Calculated properties

HSE06 run on monoclinic HfO2 (P21/c), As on O's site, on the O site with 3 Hf neighbours at a mean 2.08 Å, net spin 0 μB at charge +3 and 1 μB at charge +2, in a metastable form at charge +3 (remark: it has rearranged away from the named sites; one charge is never the lowest (negative U); the host also self-traps holes; such values missed their lab check) finished: emission width at 0 K (hole capture at charge +2) = 0.40 eV